Pm-3m RbCaF3 (100)/Pnnm In4Te3 (010) interface by r2SCAN+rVV10 with HSE06 band edges -> band offset VBM(film) − VBM(substrate) -5.49 eV, band offset CBM(film) − CBM(substrate) 2.76 eV
crystalline Tc3Ta on an amorphous Al2O3 substrate, with 7 interfacial O atoms per nm² by r2SCAN (remark: a learned potential made the glass; this method failed its lab check) -> effective work function (EWF) 4.920 eV
TiNi3/diamond (111) by r2SCAN with HSE06 band edges (remark: this method failed its lab check) -> n-type barrier height 4.40 eV, p-type barrier height 0.89 eV
P63/mmc Hf (0001) on a P-3m1 Ba3MgNb2O9 (0001) substrate by r2SCAN+rVV10 (remark: this method failed a lab check: work of separation) -> interface separation energy 1.31 J/m2
Te in place of Ge or Si at the interface of Si on Si0.75Ge0.25(001), 1.66×10¹⁴ per cm² by HSE06 (remark: the alloy is an ordered stand-in) -> E_rel (Si site, Si0.75Ge0.25 interior, main interface site = 0) 0.07 eV, energy change on moving the impurity from the main interface site to the Si site in the second atomic layer of Si0.75Ge0.25 0.00 eV, E(Si site, 2nd atomic layer of Si) − E(main interface site) 0.00 eV, energy on the substitutional site in the interior of Si relative to the main interface site 0.01 eV
Fm-3m LaH2 (110) on a P63/mmc LaSeF (10-10) substrate by r2SCAN+rVV10 (remark: this method failed a lab check: work of separation) -> interface separation energy 0.81 J/m2
P-6m2 MoP(0001) on P2/c GdTaO4(001) by r2SCAN+rVV10 -> shortest nearest-neighbor distance across the interface 1.97 Å, dipole potential step across the interface -0.37 eV
Sn on AlGaN2(000-1) by r2SCAN with HSE06 band edges (remark: this method failed its lab check) -> n-type barrier height 2.79 eV, p-type barrier height 1.39 eV
Cu (111)/1L BiOBr contact by r2SCAN+rVV10 with HSE06 band edges (remark: this method failed a lab check: a barrier's change between two contacts, against spectra) -> p-type barrier height 3.487 eV
MoSi2 (110)/1L BiOBr contact by r2SCAN+rVV10 -> W_ad (unrelaxed) 0.566 J/m2, interlayer distance 2.944 Å, work function Φ of the contact 4.184 eV, change in E_vac after adding the 2D layer 0.067 eV
P63/mmc LaSeF (10-10)/F-43m ZnSe (110) interface by r2SCAN+rVV10 with HSE06 band edges -> band offset VBM(film) − VBM(substrate) 0.09 eV, band offset CBM(film) − CBM(substrate) 0.20 eV
Nb3Si on an amorphous ZrO2 substrate by r2SCAN (remark: a learned potential made the glass) -> vacuum work function of the separated metal slab 3.772 eV, W_sep (unrelaxed) 2.812 J/m2